{"compound": "Ti3W2O11Cl2", "space_group": "P-1, No. 2", "method": "r2SCAN+rVV10", "incompressibility [GPa]": 55}